Simulation summary

GaI3, sheet, on the lattice of InI3; DFT (LDA); electron affinity χ: 4.90 eV